DFT results

PBEsol0 gives In4TeSeS2 [P1] (remark: doubtful: it includes the strain energy of another functional's geometry) an energy relative to the Cm order with 50% unlike pairs of -2.583 meV/atom.